r2SCAN run on orthorhombic Mo8W3Ta (No. 71) finished: 5d-projected electron count per Ta site in the occupied bands = 3.9, centroid of the occupied Ta 5d PDOS (EF = 0) = -2.73 eV, 5d-projected electron count per W site in the occupied bands = 4.8, centroid of the occupied W 5d PDOS (EF = 0) = -3.02 eV, 4d-projected electron count per Mo site in the occupied bands = 5.2, centroid of the occupied Mo 4d PDOS (EF = 0) = -2.91 eV